DFT results

Formula, Method, Remark, Log10 of an upper bound on the high-pressure rate constant in s⁻¹ (200 °C), Log10 of an upper bound on the high-pressure rate constant in s⁻¹ (300 °C), Log10 of an upper bound on the high-pressure rate constant in s⁻¹ (400 °C)
the gas-phase reaction GeH3(SiMe3) → GeH3 + SiMe3, a collision-limit estimate on ωB97M(2)//PBE0-D3(BJ), not checked against measurements, -16.9, -10.7, -6.5